Simulation summary

Calculations on CHCHCHCHCHCH* on Mo(110) with rev-vdW-DF2 (remark: this method missed its lab check) yield a ΔE<sub>f</sub> [CH<sub>4</sub>(g)/H<sub>2</sub>(g) reference] of 3.66 eV.

With RPBE//rev-vdW-DF2, we obtain for PF adsorbed on Si-terminated MnP-type RhSi(011) (axes b < a < c) (remark: the same calculation in rev-vdW-DF2 missed its lab check) a formation energy E<sub>f</sub> with respect to gaseous HF, PH<sub>3</sub> and H<sub>2</sub> of -0.75 eV.

With r2SCAN+rVV10//rev-vdW-DF2, we obtain for CHCCCHCHC* on Ir(211) (remark: the same calculation in rev-vdW-DF2 missed its lab check) a ΔE<sub>f</sub> [CH<sub>4</sub>(g)/H<sub>2</sub>(g) reference] of 6.24 eV.

With r2SCAN+rVV10//rev-vdW-DF2, we obtain for RhCl(CO)* on Rh(211) (remark: the same calculation in rev-vdW-DF2 missed its lab check; the slab's lower magnetic state isn't used) a formation energy referenced to solid Rh and gas-phase CH<sub>4</sub>, H<sub>2</sub>O, HCl and H<sub>2</sub> of -0.54 eV.